Simulation summary

formula & space group & system & method & remark & result \\
\hline
Ag1 Cu1 In2 S8 Sn2 & Imm2 & neutral vacancy on the sulfur sublattice (V_S) (next to 1 Cu, 2 In and 1 Sn), 28-atom simulation cell, with respect to the elemental phases & MACE-MPA-0 (machine-learned potential) & - & formation energy E_f 1.58 eV \\
Mo1 V3 & Immm & - & MACE-MPA-0 (machine-learned potential) & - & bulk modulus B0 213 GPa \\
Ga1 Rh2 Ta1 & P4/mmm & (110) surface plane, t_film = 4.1 Å & HISS+SOC & - & electronic density of states near the Fermi level (within about 0.2 eV) 0.548 states/eV per atom \\
As2 Cu2 K3 Na1 & Pm & lead substituting for sodium (Pb_Na), site fraction 1/4 & HSE06 & - & calculated highest occupied to lowest unoccupied eigenvalue gap 0.000 eV \\
Ag3Al & P4/mmm & neutral Al vacancy, 32-atom cell, Al-rich & OFR2 & doubtful: it includes the strain energy of another functional's geometry & formation energy E_f 0.61 eV \\
Ag1 Cu2 P1 S4 & I-42m & mercury substituting for copper (Hg_Cu), site fraction 1/8 & vdW-DF-cx & - & calculated largest energy gap near the Fermi level 1.038 eV; calculated highest occupied to lowest unoccupied eigenvalue gap 0.000 eV \\
Au2 Cu3 In1 Sn6 & P-3m1 & neutral vacancy on the copper sublattice (V_Cu) (next to 2 Au and 6 Sn), 36-atom supercell & PBEsol & - & electronic density of states near the Fermi level (within about 0.4 eV) 0.394 states/eV per atom \\
B1 Ca1 Ga1 O6 Sn1 & R3 & - & HSE06 & - & me* 0.46 m₀ \\